First-principles data

the Cd₆InSb₄I₃ (01-12) surface (R3) was studied in r²SCAN+rVV10, where its γ_surf equals 0.41 J/m².
Within DFT (r2SCAN), the (001) surface of TiO2(B) (C2/m) is found to have a γ_surf of 0.62 J/m². As measured, TiO2 (rutile, P42/mnm) has a mean surface energy of 2.2 J/m² (surface enthalpy).
the BiSb₃Te₆ (11-20) surface (R3m) was studied in r²SCAN+rVV10, where its γ_surf equals 0.53 J/m².
the NbMo₂Tc₃ (01-12) surface (P-3m1) was studied in r²SCAN+rVV10, where its γ_surf equals 3.31 J/m².
Within DFT (PBEsol), the Hf₄GaSnC₂ (20-21) surface (P-6m2) is found to have a γ_surf of 2.08 J/m².
Within DFT (r2SCAN), the PaTa₂B₃O₁₂ (013) surface (C2/c) is found to have a γ_surf of 0.69 J/m².
the Si₁₆BC₁₄N (100) surface (Pmm2) was studied in DFT (r2SCAN) (remark: may be polar), where its γ_surf equals 3.06 J/m².
The (01-12) surface of CdGe2Se2 (P-3m1) was studied in DFT (r2SCAN), where its γ_surf equals 0.50 J/m².
the LaNiBi (310) surface (F-43m) (non-spin-polarized) was studied in DFT (r2SCAN), where its γ_surf equals 0.95 J/m².
Within DFT (r2SCAN), the ScAsO₄ (111) surface (Cmmm) is found to have a γ_surf of 0.34 J/m².
Within DFT (r2SCAN), the RhSbTe (110) surface (P2₁3) is found to have a γ_surf of 1.11 J/m².
Within DFT (r2SCAN), the Sc₃Ga₂Al₆Ge (22-1) surface (C2/m) is found to have a γ_surf of 1.00 J/m².
The (110) surface of Y3Ga3Al2O12 (Ia-3d) was studied in DFT (r2SCAN), where its γ_surf equals 2.19 J/m².
the Bi₂O₅ (001) surface (C2/c) was studied in r²SCAN+rVV10, where its γ_surf equals 0.73 J/m².
Within DFT (r2SCAN), the YMnFe₄ (210) surface (F-43m) is found to have a γ_surf of 1.76 J/m².
the Fe₂NiBe₂Ga (110) surface (P4/mmm) was studied in DFT (r2SCAN), where its γ_surf equals 2.08 J/m².
Within r²SCAN+rVV10, the Hg₂PoSe (331) surface (Cmmm) is found to have a γ_surf of 0.17 J/m².
Within r²SCAN+rVV10, the (001) surface of TlYSe4 (I4/mcm) (remark: may be polar) is found to have a γ_surf of 0.59 J/m².
the TaNb₆Al (001) surface (Pmm2) was studied in DFT (r2SCAN), where its γ_surf equals 2.34 J/m².
Within DFT (r2SCAN), the Ga₄Bi₃As (102) surface (I-42m) is found to have a γ_surf of 0.44 J/m².
Within r²SCAN+rVV10, the ordered In₀.₈Ga₀.₂N (201) surface (P2₁) is found to have a γ_surf of 1.69 J/m².
the K₃Zn₇TlSn₆Sb₁₀ (01-12) surface (R3c) was studied in DFT (r2SCAN) (remark: perhaps lowered by a distortion), where its γ_surf equals 0.41 J/m².
Within DFT (r2SCAN), the Mg₅Ag₂Sb₄ (101) surface (P-42m) is found to have a γ_surf of 0.48 J/m².
the Tl₂PdAs₄Se₆S₂ (001) surface (P-1) was studied in r²SCAN+rVV10, where its γ_surf equals 0.20 J/m².
the ZnTiN₂ (110) surface (I-42d) was studied in DFT (r2SCAN), where its γ_surf equals 1.83 J/m².
the ordered Ge₀.₁Si₀.₉C (10-10) surface (P3m1) was studied in DFT (r2SCAN) (remark: may be polar), where its γ_surf equals 3.75 J/m².
the CaSi(BO₃)₂ (10-14) surface (R-3) was studied in DFT (r2SCAN), where its γ_surf equals 0.76 J/m².
Within DFT (r2SCAN), the MnFe₆Co₂ (13-2) surface (C2/m) is found to have a γ_surf of 2.58 J/m².
Within r²SCAN+rVV10, the BaIn₂Se₂ (01-15) surface (R-3m) is found to have a γ_surf of 0.34 J/m².
the ordered Zr₀.₇₅Ti₀.₂₅O₂ (100) surface (P2₁) was studied in r²SCAN+rVV10, where its γ_surf equals 1.67 J/m².
the Be₃V₂O₈ (101) surface (P-4) was studied in DFT (r2SCAN) (remark: may be polar), where its γ_surf equals 0.63 J/m².
the ordered CdTe₀.₅S₀.₅ (110) surface (I-42d) was studied in DFT (r2SCAN), where its γ_surf equals 0.34 J/m².